Calculated properties

monoclinic HfO2 (P21/c), N on O's site next to interstitial H, on the O site with 3 Hf neighbours at a mean 2.08 Å, net spin 1 μB at charge +1 and 0 μB at charge 0 / DD-r2SCAN (remark: one charge is never the lowest (negative U); the host also self-traps holes; such barriers missed their lab check, and real ones can be far lower) / activation barrier for capture of a hole at charge 0, Marcus model: 0.02 eV
gaseous ZrOI2, name: diiodooxozirconium / binary-encounter-Bethe (BEB) theory on Hartree-Fock orbitals with an ωB97M-V threshold (remark: not checked against measurements; Hartree-Fock's electronic state may differ from DFT's) / maximum total EI cross section: 15.1 Å² / energy of the electron-impact ionisation cross-section maximum: 61 eV
few-layer WSe2 (N = 3) with an AbA-BcB-CaC stacking pattern, stacking read from the bottom up, capitals denote anions, perpendicular displacement field D/ε0, positive from bottom to top, ions clamped, steps taken as upper minus lower vacuum with the bare field's potential drop subtracted / HSE06 on r2SCAN+rVV10 geometries (remark: not checked against measurements) / Δφ (D/ε0 = -2 V/nm): -3390.0 mV / Δφ (D/ε0 = 0 V/nm): -88.9 mV / Δφ (D/ε0 = 2 V/nm): 3211.9 mV
the gas-phase dissociation SiCl3(OiPr)⁺ → SiCl2(OiPr)⁺ + Cl / ωB97M-V//ωB97X-D3(BJ) (remark: not checked against measurements) / E_diss at 0 K: 1.75 eV
one excess Be atom in hydrogenated a-SiCN at 39 at.% H, energetically preferred site of each cell, arithmetic mean over cells / DFT-r2SCAN (remark: not checked against measurements; the glass is a bond-switching model) / charge-state transition level (0/2+) referenced to the VBM: 0.91 eV
dissociative electron attachment to gas-phase Pd(OAc) giving OAc⁻ and Pd / ωB97M-V//ωB97X-D3(BJ) (remark: not checked against measurements) / Eth (thermochemical, 0 K): -0.43 eV
slab model of the monoclinic ZrO2 (111) surface (P21/c, free-standing, 5 cation layers), 49 Å² surface cell with 1 O chemisorbed on each side of the slab in a peroxide configuration / r2SCAN+rVV10 (remark: not checked against measurements; the k-mesh can miss a band edge) / ionisation energy (mean of both faces): 6.57 eV / average electron affinity (EA) of the top and bottom surfaces: 3.15 eV / theoretical E_gap (counting any surface states): 3.41 eV
Al in place of Hf at the head-to-tail 90° domain wall on (011) in polar orthorhombic (Pca21) HfO2, a twin that exchanges b and c, by the operation (a,c,b), charge -1, defect at (0, 0, 0) of the non-polar parent's cell, one defect per 74 Å² of wall, wall moving with oxygen staying in its cation tetrahedron / r2SCAN on r2SCAN+rVV10 geometries (remark: not checked against measurements; the periodic cell distorts the wall's potential step; the wall slides freely from some places; uncorrected for its images' field, which can attract the wall) / energy barrier for the domain wall to step through the defect in the easier direction: 0.001 eV / barrier to the wall stepping through the defect in the less favourable direction: 0.226 eV / overall energy barrier for the domain wall to pass the defect, easier direction: 0.359 eV / overall migration barrier of the domain wall past the defect in the harder direction: 0.387 eV
amorphous Si3N4 with 4.3 NH2 and 4.3 NH per nm², reaction N-H* + Ru(EtCp)(dmpd) → N-Ru(EtCp)* + Hdmpd (Ru(EtCp)(dmpd) = (2,4-dimethylpentadienyl)(ethylcyclopentadienyl)ruthenium), 1.16 nm² cell, gas at 10 Pa / transition-state theory on r2SCAN+rVV10 (remark: not checked against measurements; its edge-sharing tetrahedra may be unusually reactive; one patch of a glass that a learned potential made; the slab has a lower form) / Arrhenius activation energy for desorption of the gaseous product at 250 °C: 1.82 eV / base-10 logarithm of the Arrhenius A factor for release of the gaseous product from the surface, in s⁻¹, at 250 °C: 20.1 / log10 k in s⁻¹ for the product desorption step at 250 °C: 2.6
first transition state in the aqueous oxidation of the Si-Si bond of Si(OSiH3)(SiH3)2-SiH3 (a cluster model of silicon under its native oxide) by peracetic acid, 3 further explicit waters, etchant at 1 mol/L, multistep oxidation; at this point: Si-O forms and 2 H transfers / B3LYP-D4/C-PCM / r(Si–Si_leaving): 2.350 angstrom / imaginary frequency magnitude: 184 cm-1 / incipient Si–O bond length: 2.191 angstrom / ∠(incoming group···central atom–leaving group): 82 deg
O_i defect in amorphous In-Ga-Zn oxide, cation ratio In:Ga:Zn = 1:1:2, at a site where it rests at charge 0 as a peroxide ion, with O bonded to Ga at 1.90 Å, In at 2.47 Å, and O bonded to Ga at 1.89 Å, Zn at 2.03 Å, Fermi level at the conduction band minimum, against ½O2 / DFT-r2SCAN (remark: a learned potential made the glass; not checked against measurements, and a related check on crystals missed; a single hole may be bound too weakly; one site in one model; a lower form of another sort isn't counted) / defect formation energy, q = -1: 0.74 eV
a-ZrO2 on a-SiO2, Si atom (bonded to 4 O at 1.62 to 1.64 Å; 5.3 Å into the amorphous SiO2 from the interface) in a stack / r2SCAN ΔSCF on HSE06 geometries (remark: atoms' shifts narrowly missed their lab check; one small model of the interface; the frozen core made Si's shifts 12% too large in test molecules) / Si 2p BE shift (reference: mean peak position inside the amorphous SiO2 film): 0.17 eV
gaseous IrOI, name: iodooxoiridium / r2SCAN-D4//ωB97X-D3(BJ) (remark: not checked against measurements; a ground state's spin is unsure) / first vertical ionization energy: 9.17 eV / adiabatic ionization potential: 9.06 eV / adiabatic electron affinity: 2.64 eV
clean TiSi2(001) with the C54 structure, reaction [C4H7O]* + Hf(NMe2)4 → NMe2* + [C4H7O]Hf(NMe2)3* (Hf(NMe2)4 = tetrakis(dimethylamido)hafnium) at a full inhibitor layer of butanal (bound by butanal → C4H7O* + H*; 3.8 per nm²), in-plane cell area 1.57 nm² / optB88-vdW//r2SCAN+rVV10 (remark: not checked against measurements; from a constrained structure, not a true saddle; the slab has a lower form) / ΔETS (vs. separated reactants): 0.43 eV / reaction barrier from the adsorbed state: 1.73 eV
elementary step SiH2Br* + * → SiH2* + Br* on TaSi2(10-12) with Si termination / r2SCAN+rVV10//rev-vdW-DF2 (remark: not checked against measurements) / ΔEr (each adsorbed species calculated separately): -0.57 eV
O-deficient, Gd-doped monoclinic ZrO2 (P21/c), 6.25% of cation sites holding Gd and 1.56% of O sites empty for charge neutrality, epitaxially strained to the (111) plane of the polar phase at +1% biaxial strain, in its own lowest-energy orientation, single Zr30Gd2O63 SQS / r2SCAN+rVV10 / volume per cation site: 34.00 Å3 / (σxx + σyy)/2 with z along the plane normal, tensile positive: -4.7 GPa
bare (100) face of TiN, reaction Mo(NtBu)2(NMe2)2 → Mo(NtBu)2(NMe2)* + NMe2* (Mo(NtBu)2(NMe2)2 = bis(tert-butylimido)bis(dimethylamido)molybdenum) at a full inhibitor layer of butanethiol (bound by BuSH → C4H9S* + ½ H2; 5.6 per nm²), in-plane cell area 1.78 nm², pressure of the gas 10 Pa / transition-state theory on rev-vdW-DF2//r2SCAN+rVV10 (remark: not checked against measurements; a surface atom is drawn up, over an unknown barrier; from a constrained structure, not a true saddle; its electronic state is in doubt; the reference layer relaxed to a lower form; with estimated vibrations) / Arrhenius parameter Ea for the rate constant from the adsorbed state at 250 °C: 6.42 eV / log10[k(250 °C)/s⁻¹] for the adsorbed precursor state reacting: -53.3 / log10 of the probability of reaction per gas-surface collision at 250 °C: -69.2
bare W(110) against amorphous Si3N4 having 4.3 NH2 and 4.3 NH sites per nm², initial uptake of HfI4 after the inhibitor trimethoxy(propyl)silane (100 Pa; a layer with a one-molecule gap in each cell wherever it stays), p_precursor = 10 Pa / transition-state theory on r2SCAN+rVV10 (no better than guessing on published processes) (remark: this method missed its lab check on sticking probabilities; first steps on ideal surfaces, not a film's selectivity; one patch of a glass that a learned potential made; the slab has a lower form; this approach missed its lab check on selectivity) / log10 of the uptake rate ratio of W(110) to Si3N4 at 150 °C: 0.0
amorphous In-Zn oxide (In:Zn = 1:1), Zn atom (bonded to 3 O; to 4 O without the defect; 2.11 Å from the defect) at an O vacancy (charge 0; the missing O was bonded to 2 In and 2 Zn; nearest metals Zn at 1.6 Å, In at 2.0 Å, Zn at 2.1 Å, In at 2.3 Å and Zn at 3.4 Å) / LAK on r2SCAN geometries (remark: such values missed their lab check; a learned potential made the glass; it may ionize in a larger cell; the sign means little, as η is near 1) / ⁶⁷Zn quadrupolar coupling constant C_Q: 38.4 MHz
MoN (Pnma), interstitial Co / DFT-r2SCAN (remark: not checked against measurements; the perfect host can distort, which makes this less sure) / impurity formation energy of Co with μ_Co = E_bulk(Co): 4.30 eV
In-Zn-O in the amorphous phase (In:Zn at. ratio 1:3), O atom (bonded to 1 In and 3 Zn; 3.81 Å from the defect) at interstitial H (charge +1; as a hydroxyl; nearest metals Zn at 2.5 Å, Zn at 2.5 Å, Zn at 2.6 Å, Zn at 2.6 Å and Zn at 2.6 Å) / LAK on r2SCAN geometries (remark: such values missed their lab check; a learned potential made the glass; includes a lasting rearrangement of the glass) / C_Q(¹⁷O): -2.92 MHz
vapor-phase oxidative addition (OA) step Rh(CH2CHCH2)(CO) + H2O → RhH(CH2CHCH2)(OH)(CO) / ωB97X-D3(BJ) / O···H separation in the product after cleavage of this bond: 2.71 angstrom / Mayer bond order of the broken O-H bond in the product: 0.02 / newly formed Rh–O bond distance in the product: 1.98 angstrom / MBO of the newly formed Rh–O bond in the product: 0.84 / newly formed Rh–H bond distance in the product: 1.50 angstrom / MBO of the newly formed Rh–H bond in the product: 0.94
zinc blende gallium monoarsenide, O substituting for As (OAs), neutral defect with 1 unpaired electron, oxygen relaxed off-center / DFT-r2SCAN / O displacement from the ideal lattice site: 0.61 angstrom
substitutional N at the O site in a-InGaZnO with In:Ga:Zn = 3:2:1, on a threefold O site with Ga (1.85, 1.88 Å) and In (2.20 Å) neighbors in the defect-free host, Fermi energy at the conduction band edge, with respect to ½N2 and ½O2 / HISS (remark: a learned potential made the glass; not checked against measurements, and a related check on crystals missed; one site in one model) / defect formation energy, q = +1: 6.12 eV / defect formation energy, q = -1: 3.98 eV
bare hexagonal La2O3(0001), Cl atom (bonded to 3 La of the surface) of the adsorbed product of the step HfCl4 → HfCl3* + Cl*, coverage 0.83 per nm² / r2SCAN+rVV10 (remark: the product may have lower forms) / shortest Cl–La bond length to the surface: 2.88 angstrom / longest Cl–La bond length to the surface: 3.10 angstrom / perpendicular height above the outermost heavy atom of the adsorbate-free substrate: 1.5 angstrom
amorphous InGaZnO_x (In/Ga/Zn molar ratio 1/1/4), In atom (bonded to 5 O; 3.83 Å from the defect) at an O vacancy (charge 0; the missing O was bonded to 1 In, 1 Ga and 1 Zn; nearest metals Ga at 1.4 Å, In at 1.8 Å, Zn at 2.5 Å, In at 3.5 Å and In at 3.5 Å) / LAK on r2SCAN geometries (remark: such values missed their lab check, which had only other elements; a learned potential made the glass) / ¹¹⁵In NMR quadrupolar coupling parameter C_Q: -128 MHz
YIrSi3 (I4mm) / DFT-r2SCAN / lattice parameter a: 4.174 angstrom / lattice parameter c: 9.784 angstrom
In-Ga-O in the amorphous phase (In:Ga at. ratio 3:1), In atom (with a share of the trapped electrons; neighbours O at 2.20, 2.24 and 2.30 Å; nearest metal In at 2.89 Å; 1.87 Å from the defect) at an O vacancy (charge 0; the missing O was bonded to 4 In; nearest metals In at 1.9 Å, In at 2.1 Å, In at 2.3 Å, In at 3.0 Å and Ga at 3.2 Å) / DFT-r2SCAN (remark: not checked against measurements; a learned potential made the glass; it may ionize in a larger cell; with the core hole its sign may differ) / initial-state In 1s core-level binding energy shift relative to the In average in the defect-free film: 0.29 eV / initial-state In 1s core-level binding energy shift relative to the same atom in the defect-free structure: 0.15 eV
the reaction Ir(CH2CHCH2)(CO)3* + O* → Ir(CH2CHCH2)(CO)2* + CO2* on Ir(111) / r2SCAN+rVV10//rev-vdW-DF2 (remark: this method puts whole depositions too far uphill; a bond is so stretched that an adsorbate may be little more than its pieces; a ligand is bound by another atom than usual) / ΔEr (each adsorbed species calculated separately): 0.18 eV
CHCHC* → CCHC* + H* on Rh(111) precovered with 4.0 N/nm², slab cell with a surface area of 1.01 nm² / r2SCAN+rVV10//rev-vdW-DF2 (remark: not checked against measurements; the slab's lower magnetic state isn't used) / ΔEr (each adsorbed species calculated separately): 0.52 eV
α-gallium mononitride, interstitial H (H_i), N↑ − N↓ equivalent to 1 μB at q = 0 and 0 μB at q = -1 / DD-r2SCAN (remark: one charge is never the lowest (negative U); such values missed their lab check) / E(q = 0, Req of q = -1) − E(q = 0, Req of q = 0): 0.92 eV / Huang–Rhys factor S for relaxation in charge state 0 from the geometry of charge state -1: 23 / effective phonon frequency ħΩ for charge state 0 in the 0/-1 configuration coordinate diagram: 37 meV / E(q = -1, Req of q = 0) − E(q = -1, Req of q = -1): 1.12 eV / Huang–Rhys factor S for relaxation in charge state -1 from the geometry of charge state 0: 24 / effective phonon frequency ħΩ for charge state -1 in the 0/-1 configuration coordinate diagram: 43 meV
Br⁻ formation from gaseous SiBr2I by electron-induced ion-pair dissociation, leaving SiBrI⁺ / PBE0-D3(BJ)//ωB97X-D3(BJ) (remark: not checked against measurements) / Eth (thermochemical, 0 K): 7.97 eV